DFT results

| formula | system | theory | remark | result |
|---|---|---|---|---|
| the aqueous cleavage of the Si-N bond of Si(NH2)3-NHSiF3 (a cluster model of silicon nitride) by acid hydrolysis with H3O⁺ | 3 further explicit waters, etchant at 1 mol/L, associative path | LC-ωPBE-D3(BJ)/SMD//B3LYP-D4 | this method missed its lab check | fourth transition-state free energy with respect to infinitely separated reactants (3 hydrogen transfers, 25 °C) -29.8 kJ mol⁻¹; Gibbs free energy of the fourth intermediate (adduct) relative to the separated reactants at 25 °C -111.5 kJ mol⁻¹; Gibbs energy of the fifth transition state relative to the separated reactants (Si-N breaks and H transfer, 25 °C) 4.2 kJ/mol; Gibbs free energy of the product complex relative to the separated reactants at 25 °C -101.5 kJ mol⁻¹ |
| Ge-Ge bond cleavage in GeF3-GeH3 (a cluster model of germanium) by HF2⁻ in aqueous solution | microsolvated by 3 extra waters, 1 mol/L etchant, associative route | ωB97M-V/C-PCM//B3LYP-D4 | this method missed its lab check | fourth transition-state free energy with respect to infinitely separated reactants (2 hydrogen transfers, 25 °C) 116.6 kJ mol⁻¹; Gibbs free energy of the product complex relative to the separated reactants at 25 °C -19.3 kJ mol⁻¹ |
| H3PO4-assisted hydrolysis of the Si–N bond in the silicon nitride cluster model Si(OH)2F-NHSiH3 in aqueous solution | microsolvated by 3 extra waters, 1 mol/L etchant, associative route | ωB97M-V/C-PCM//B3LYP-D4 | this method missed its lab check | ΔG(TS4) vs. separated reactants (Si–N cleavage, 25 °C) 22.2 kJ mol⁻¹; Gibbs free energy of the product complex relative to the separated reactants at 25 °C -18.8 kJ mol⁻¹ |
| acid attack by aqueous H3O⁺ on the silicon nitride model cluster Si(NH2)2F-N(SiH3)2 with hydrolysis of its Si–N bond | microsolvated by 3 extra waters, 1 mol/L etchant, associative route | PBE0-D3(BJ)/SMD//B3LYP-D4 | this method missed its lab check | free energy ΔG at 25 °C of transition state 4 (formation of the Si-O bond) relative to the free reactants -35.6 kJ mol⁻¹; Gibbs free energy of the fourth intermediate (adduct) relative to the separated reactants at 25 °C -52.4 kJ mol⁻¹; Gibbs free energy of the fifth transition state (3 H transfers) relative to the separated reactants at 25 °C -14.4 kJ mol⁻¹; free energy of intermediate 5 (adduct) at 25 °C with respect to the separated reactants -56.4 kJ mol⁻¹; ΔG(TS6, Si–N cleavage) vs. separated reactants at 25 °C -41.0 kJ mol⁻¹; Gibbs free energy of the product complex relative to the separated reactants at 25 °C -92.9 kJ mol⁻¹ |
| Si(OSiH3)2(NH2)-NHSiH3 + F⁻ reaction in water (Si–N cleavage, silicon oxynitride cluster model) | microsolvated by 3 extra waters, 1 mol/L etchant, associative route | PBE0-D3(BJ)/SMD//B3LYP-D4 | this method missed its lab check; in ωB97M-V/SMD it lies below a neighboring minimum, so is no barrier from that side | free energy of the H-transfer transition state TS4 relative to the isolated reactants at 25 °C 50.3 kJ mol⁻¹; Gibbs free energy of TS5 (H transfer) relative to the separated reactants at 25 °C 60.2 kJ mol⁻¹ |
| aqueous cleavage of the Si-O bond of SiF3-OSi(CH3)3 (a cluster model of a silylated oxide or low-k film) by water (helped by H3PO4) | microsolvated by 3 extra waters, 1 mol/L etchant, associative route | ωB97M-V/SMD//B3LYP-D4 | this method missed its lab check | ΔG(TS4) vs. separated reactants (Si–O cleavage, 25 °C) 55.9 kJ mol⁻¹; Gibbs free energy of the product complex relative to the separated reactants at 25 °C 31.6 kJ mol⁻¹ |
| splitting of the silicon model compound Si(SiH3)F2-SiH3 at the Si-Si bond by the HF2⁻ anion in water | microsolvated by 3 extra waters, 1 mol/L etchant, associative route | r²SCAN-D4/SMD//B3LYP-D4 | this method missed its lab check; in ωB97M-V/SMD it lies below a neighboring minimum, so is no barrier from that side | fourth transition-state free energy with respect to infinitely separated reactants (2 hydrogen transfers, 25 °C) 10.7 kJ mol⁻¹ |
| silicon nitride wet-etch step in which two HF molecules cleave the Si-N bond of the model cluster Si(NH2)2(OH)-NHSiH3 in water | extra explicit H2O: 3, etchant: 1 mol/L, preassociated, mechanism: associative | LC-ωPBE-D3(BJ)/SMD//B3LYP-D4 | this method missed its lab check; in ωB97M-V/SMD it lies below a neighboring minimum, so is no barrier from that side | free energy of the H-transfer transition state TS4 relative to the isolated reactants at 25 °C -70.0 kJ mol⁻¹ |
| H3PO4-promoted Si–N hydrolysis of SiH(NH2)2-NHSiH3 (H-rich nitride/polysilazane cluster model) in water | microsolvated by 3 extra waters, 1 mol/L etchant, associative route | ωB97M-V/SMD//B3LYP-D4 | this method missed its lab check; in ωB97M-V/SMD it lies below a neighboring minimum, so is no barrier from that side | free energy of the H-transfer transition state TS4 relative to the isolated reactants at 25 °C -42.2 kJ mol⁻¹; Gibbs energy of the sixth transition state relative to the separated reactants (H transfer, 25 °C) -22.8 kJ/mol; Gibbs energy of the seventh transition state relative to the separated reactants (H transfer, 25 °C) -17.7 kJ/mol |
| Si–N bond cleavage in Si(OSiH3)3-NHSiH3 (silicon oxynitride cluster model) by H2O in aqueous solution | 3 additional explicit water molecules, pure water, associative mechanism | LC-ωPBE-D3(BJ)/SMD//B3LYP-D4 | this method missed its lab check | ΔG(TS4) vs. separated reactants (Si–N cleavage, 25 °C) 27.6 kJ mol⁻¹; Gibbs free energy of the product complex relative to the separated reactants at 25 °C -3.4 kJ mol⁻¹ |
| aqueous-phase HF attack cleaving the Si–O linkage of a SiF3-OB(OH)2 cluster representing borosilicate glass | microsolvated by 3 extra waters, 1 mol/L etchant, associative route | ωB97M-V/C-PCM//B3LYP-D4 | this method missed its lab check | ΔG(TS4) vs. separated reactants (Si–O cleavage, 25 °C) 18.4 kJ mol⁻¹; Gibbs free energy of the product complex relative to the separated reactants at 25 °C 1.8 kJ mol⁻¹ |
| reaction of H2SO4 with TaO(OH)2–OTaO(OH)2 (model compound for Ta2O5) that cleaves the Ta–O linkage in aqueous solution | 3 more waters included explicitly, 1 mol dm⁻³ etchant with its components already associated, metal first takes up the new ligand | r²SCAN-D4/SMD//B3LYP-D4 | this method missed its lab check; includes the metal's uptake of water; the metal may hold too few waters; forms with a further bridge, which can be much lower, were left out | ΔG(TS4) vs. separated reactants (Ta–O cleavage, 25 °C) -76.2 kJ mol⁻¹; Gibbs free energy of the product complex relative to the separated reactants at 25 °C -76.6 kJ mol⁻¹ |
| reaction of NH3 with Si(OSiH3)2F–OSiH3 (model compound for SiO2) that cleaves the Si–O linkage in aqueous solution | microsolvated by 3 extra waters, 1 mol/L etchant, associative route | r²SCAN-D4/SMD//B3LYP-D4 | this method missed its lab check; the vibrations don't confirm a saddle | ΔG(TS4) vs. separated reactants (Si–O cleavage, 25 °C) 67.0 kJ mol⁻¹ |
| aqueous cleavage of the Si-O bond of SiF2-O in the ring SiF2O(SiH2O)3 (a cluster model of SiO2) by F⁻ | microsolvated by 3 extra waters, 1 mol/L etchant, associative route | ωB97M-V/SMD//B3LYP-D4 | this method missed its lab check | ΔG(TS4) vs. separated reactants (Si–O cleavage, 25 °C) 18.0 kJ mol⁻¹; Gibbs free energy of the product complex relative to the separated reactants at 25 °C -9.1 kJ mol⁻¹ |
| the aqueous cleavage of the Si-O bond of SiF3-OSiH3 (a cluster model of SiO2) by water (helped by HF) | 3 further explicit waters, etchant at 1 mol/L, associative path | LC-ωPBE-D3(BJ)/SMD//B3LYP-D4 | this method missed its lab check | ΔG(TS4) vs. separated reactants (Si–O cleavage, 25 °C) 47.6 kJ mol⁻¹; Gibbs free energy of the product complex relative to the separated reactants at 25 °C 25.2 kJ mol⁻¹ |
| the aqueous cleavage of the Si-N bond of Si(NHSiH3)2F-NHSiH3 (a cluster model of silicon nitride) by water (helped by H3PO4) | 3 further explicit waters, etchant at 1 mol/L, associative path | ωB97M-V/C-PCM//B3LYP-D4 | this method missed its lab check | free energy ΔG at 25 °C of transition state 4 (formation of the Si-O bond) relative to the free reactants 45.5 kJ mol⁻¹; Gibbs free energy of the fourth intermediate (adduct) relative to the separated reactants at 25 °C 22.2 kJ mol⁻¹; Gibbs free energy of TS5 (H transfer) relative to the separated reactants at 25 °C 22.5 kJ mol⁻¹; free energy of intermediate 5 (adduct) at 25 °C with respect to the separated reactants 2.0 kJ mol⁻¹; Gibbs energy of the sixth transition state relative to the separated reactants (Si-O breaks and H transfer, 25 °C) 54.2 kJ/mol; relative Gibbs energy of adduct IM6 at 25 °C (separated reactants = 0) 28.6 kJ mol⁻¹ |
| aqueous cleavage of the Hf-O bond of Hf(OH)3-OZr(OH)3 (a cluster model of doped or mixed HfO2) by H3PO4 | 3 added explicit waters, c(etchant) = 1 mol/L, via initial addition of the new group to the metal | LC-ωPBE-D3(BJ)/SMD//B3LYP-D4 | this method missed its lab check; in ωB97M-V/SMD it lies below a neighboring minimum, so is no barrier from that side; includes the metal's uptake of water; the metal may hold too few waters; forms with a further bridge, which can be much lower, were left out | fourth transition-state free energy with respect to infinitely separated reactants (2 hydrogen transfers, 25 °C) -103.9 kJ mol⁻¹; free-energy difference at 25 °C (fifth transition state, with Hf–O cleavage, minus separated reactants) -85.9 kJ mol⁻¹ |
| Si-O bond breaking by F⁻(aq) in SiO2 modeled as a SiF3-OSi(OH)F2 cluster | microsolvated by 3 extra waters, 1 mol/L etchant, associative route | ωB97M-V/SMD//B3LYP-D4 | this method missed its lab check; the vibrations don't confirm a saddle | ΔG(TS4) vs. separated reactants (Si–O cleavage, 25 °C) -20.3 kJ mol⁻¹ |
| the aqueous cleavage of the Si-N bond of Si(NH2)(OH)2-NHSiH3 (a cluster model of silicon nitride) by F⁻ | 3 further explicit waters, etchant at 1 mol/L, associative path | ωB97M-V/SMD//B3LYP-D4 | this method missed its lab check; in ωB97M-V/SMD it lies below a neighboring minimum, so is no barrier from that side | ΔG(TS4) vs. separated reactants (Si–N cleavage, 25 °C) 43.2 kJ mol⁻¹ |
| F⁻-induced Si–N bond scission in Si(NH2)F2-NH2 (a cluster representing silicon nitride) in water | microsolvated by 3 extra waters, 1 mol/L etchant, associative route | r²SCAN-D4/SMD//B3LYP-D4 | this method missed its lab check | free energy ΔG at 25 °C of transition state 4 (formation of the Si-F bond) relative to the free reactants 22.4 kJ mol⁻¹; Gibbs free energy of the fourth intermediate (adduct) relative to the separated reactants at 25 °C -20.9 kJ mol⁻¹; Gibbs free energy of TS5 (H transfer) relative to the separated reactants at 25 °C -25.4 kJ mol⁻¹; free energy of intermediate 5 (adduct) at 25 °C with respect to the separated reactants -25.5 kJ mol⁻¹; Gibbs energy of the sixth transition state relative to the separated reactants (H transfer, 25 °C) -18.0 kJ/mol; relative Gibbs energy of adduct IM6 at 25 °C (separated reactants = 0) -17.1 kJ mol⁻¹ |
| Ge–O bond-breaking reaction in the etching of SiGe oxide by aqueous HF with H3O⁺, modeled by the GeF3-OSiH3 cluster | extra explicit H2O: 3, etchant: 1 mol/L, preassociated, mechanism: associative | PBE0-D3(BJ)/SMD//B3LYP-D4 | this method missed its lab check; the vibrations don't confirm a saddle | ΔG(TS4) vs. separated reactants (Ge–O cleavage, 25 °C) 18.3 kJ mol⁻¹ |
| splitting of Ti(OH)2F-OTi(OH)3 (TiO2 model cluster) at the Ti–O bond by H2O2 (its O–O bond remaining unbroken) under aqueous conditions | 3 added explicit waters, c(etchant) = 1 mol/L, via initial addition of the new group to the metal | r²SCAN-D4/SMD//B3LYP-D4 | this method missed its lab check; includes the metal's uptake of water; the metal may hold too few waters; forms with a further bridge, which can be much lower, were left out | free energy of the H-transfer transition state TS4 relative to the isolated reactants at 25 °C -31.8 kJ mol⁻¹; Gibbs energy of the fourth intermediate relative to the separated reactants (with the bond whole and a new group other than water on the metal, 25 °C) -53.7 kJ/mol; free-energy difference at 25 °C (fifth transition state, with Ti–O cleavage, minus separated reactants) -26.9 kJ mol⁻¹; Gibbs free energy of the product complex relative to the separated reactants at 25 °C -36.7 kJ mol⁻¹ |
| Si-N cleavage reaction in the SiN_x wet etch by aqueous NH3 (model cluster SiF3-NHSiH3) | microsolvated by 3 extra waters, 1 mol/L etchant, associative route | PBE0-D3(BJ)/SMD//B3LYP-D4 | this method missed its lab check | ΔG(TS4) vs. separated reactants (Si–N cleavage, 25 °C) -2.3 kJ mol⁻¹; Gibbs free energy of the product complex relative to the separated reactants at 25 °C -24.6 kJ mol⁻¹ |
| Si–O bond cleavage in Si(NH2)3-OSiH3 (silicon oxynitride cluster model) by H2O in aqueous solution | 3 additional explicit water molecules, pure water, associative mechanism | PBE0-D3(BJ)/SMD//B3LYP-D4 | this method missed its lab check | free energy ΔG at 25 °C of transition state 4 (formation of the Si-O bond) relative to the free reactants 48.1 kJ mol⁻¹; Gibbs free energy of the fourth intermediate (adduct) relative to the separated reactants at 25 °C -13.3 kJ mol⁻¹; free-energy difference at 25 °C (fifth transition state, with Si–O cleavage, minus separated reactants) 32.3 kJ mol⁻¹; Gibbs free energy of the product complex relative to the separated reactants at 25 °C -24.9 kJ mol⁻¹ |
| Ge-Ge bond-breaking step in germanium etching by aqueous F⁻ (cluster model GeF3-GeH3) | microsolvated by 3 extra waters, 1 mol/L etchant, associative route | LC-ωPBE-D3(BJ)/SMD//B3LYP-D4 | this method missed its lab check; in ωB97M-V/SMD it lies below a neighboring minimum, so is no barrier from that side | fourth transition-state free energy with respect to infinitely separated reactants (2 hydrogen transfers, 25 °C) 132.1 kJ mol⁻¹ |
| aqueous cleavage of the B-N bond of B(NH2)(OH)-NHB(NH2)2 (a cluster model of boron nitride) by HF2⁻ | microsolvated by 3 extra waters, 1 mol/L etchant, associative route | r²SCAN-D4/SMD//B3LYP-D4 | this method missed its lab check | ΔG(TS4) vs. separated reactants (B–N cleavage, 25 °C) 25.8 kJ mol⁻¹; Gibbs free energy of the product complex relative to the separated reactants at 25 °C -37.8 kJ mol⁻¹ |
| Si–N bond cleavage by aqueous HF2⁻ in the silicon nitride cluster model SiF3-N(SiH3)2 | microsolvated by 3 extra waters, 1 mol/L etchant, associative route | PBE0-D3(BJ)/SMD//B3LYP-D4 | this method missed its lab check | ΔG(TS4) vs. separated reactants (Si–N cleavage, 25 °C) -39.3 kJ mol⁻¹; Gibbs free energy of the product complex relative to the separated reactants at 25 °C -61.1 kJ mol⁻¹ |
| HF-assisted hydrolysis of the Si–N bond in the silicon nitride cluster model Si(NH2)2(OH)-NHSiH3 in aqueous solution | microsolvated by 3 extra waters, 1 mol/L etchant, associative route | PBE0-D3(BJ)/SMD//B3LYP-D4 | this method missed its lab check | ΔG(TS4) vs. separated reactants (Si–N cleavage, 25 °C) -8.5 kJ mol⁻¹; Gibbs free energy of the product complex relative to the separated reactants at 25 °C -73.5 kJ mol⁻¹ |
| H3PO4-assisted hydrolysis of the Si–O bond in the SiO2 cluster model Si(OH)F2-OSiH3 in aqueous solution | microsolvated by 3 extra waters, 1 mol/L etchant, associative route | PBE0-D3(BJ)/SMD//B3LYP-D4 | this method missed its lab check | ΔG(TS4) vs. separated reactants (Si–O cleavage, 25 °C) 56.3 kJ mol⁻¹; Gibbs free energy of the product complex relative to the separated reactants at 25 °C 28.7 kJ mol⁻¹ |
| the aqueous cleavage of the Si-N bond of SiF3-NHSiH3 (a cluster model of silicon nitride) by NH2OH (by its O) | 3 further explicit waters, etchant at 1 mol/L, associative path | PBE0-D3(BJ)/SMD//B3LYP-D4 | this method missed its lab check | free energy of the H-transfer transition state TS4 relative to the isolated reactants at 25 °C 12.5 kJ mol⁻¹; Gibbs free energy of the fourth intermediate (adduct) relative to the separated reactants at 25 °C -10.9 kJ mol⁻¹; free energy of intermediate 5 (adduct) at 25 °C with respect to the separated reactants -35.2 kJ mol⁻¹; ΔG(TS6, Si–N cleavage) vs. separated reactants at 25 °C -14.0 kJ mol⁻¹; Gibbs free energy of the product complex relative to the separated reactants at 25 °C -37.8 kJ mol⁻¹ |
| aqueous cleavage of the Si-O bond of Si(OH)F2-OSiH3 (a cluster model of SiO2) by water (helped by acetic acid) | microsolvated by 3 extra waters, 1 mol/L etchant, associative route | LC-ωPBE-D3(BJ)/SMD//B3LYP-D4 | this method missed its lab check; in ωB97M-V/SMD it lies below a neighboring minimum, so is no barrier from that side | ΔG(TS4) vs. separated reactants (Si–O cleavage, 25 °C) 38.3 kJ mol⁻¹ |
| Si-N cleavage reaction in the SiN_x wet etch by aqueous H3PO4 (model cluster Si(NH2)3-NHSi(OH)3) | microsolvated by 3 extra waters, 1 mol/L etchant, associative route | ωB97M-V/SMD//B3LYP-D4 | this method missed its lab check | ΔG(TS4) vs. separated reactants (Si–N cleavage, 25 °C) -31.9 kJ mol⁻¹; Gibbs free energy of the product complex relative to the separated reactants at 25 °C -45.8 kJ mol⁻¹ |